{"compound": "Fm-3m Cu(110) on Cmc21 Sr2Nb2O7(010)", "method": "r2SCAN+rVV10 with HSE06 band edges", "remark": "this method failed a lab check: a barrier's change between two metals on one substrate", "electron barrier height [eV]": 0.121, "hole barrier height [eV]": 3.93}
{"compound": "Au(110)/ferroelectric orthorhombic ZrO₂(110), lattice match 3", "method": "r2SCAN+rVV10 with HSE06 band edges", "remark": "this method failed a lab check: a barrier's change between two metals on one substrate", "electron barrier height [eV]": 2.25, "hole barrier height [eV]": 3.25, "experimental value": "Au on ZrO2: Schottky barrier for electrons 3.5 eV (ALD film on (100) Si, internal photoemission)"}
{"compound": "RbErS₂(101̄4) on top of SrF₂(110), lattice match 2", "method": "r2SCAN+rVV10 with HSE06 band edges", "remark": "4f levels left out", "valence band offset (RbErS₂ relative to SrF₂) [eV]": 4.81, "conduction band offset (RbErS₂ relative to SrF₂) [eV]": -1.10}
{"compound": "ZrH₂(101)/BaNiO₃(101̄0)", "method": "r2SCAN+rVV10 with HSE06 band edges", "remark": "this method failed a lab check: a barrier's change between two metals on one substrate", "electron barrier height [eV]": 0.596, "hole barrier height [eV]": 2.60}